Calculated properties

Compound	Space group	Method	Calculated band gap [eV]
Cs₆Sb₂Se₇	#4	HSE06+D3	2.28
CaFe₄B₄	#86	r²SCAN	0.00
Ca₉(HTe)(OH)₁₇	#8	r2SCAN+rVV10	3.56
Zn7TlInGe7As16	P1	HSE06	0.63
Ba₂MgTeO₆	#164	HSE06	4.54
Gd₂Y₃Sc₂₇O₄₈	#148	r²SCAN	4.15
Li4Ca2MgSi2N6	C2/m	HSE06	4.59
Cs₃Ga₁₃As₁₀	#148	r²SCAN	0.36
Fe₂OsAlGe₂	#107	r²SCAN	0.00
MgBeGe2As4	I-4	HSE06	1.27
Cd7Sb2Te4	C2/c	G0W0 with spin-orbit coupling	0.78
Cs2Cd3S4	Pnma	DD-RSH-CAM with spin-orbit coupling	3.79
GaTeBr	#156	HSE06	2.53
Cu₃TaPdTe₄	#215	HSE06	1.56
Cd₂GeSiAs₄	#82	HSE06	1.01
Cu3PaSe4	P-43m	r2SCAN+rVV10	0.36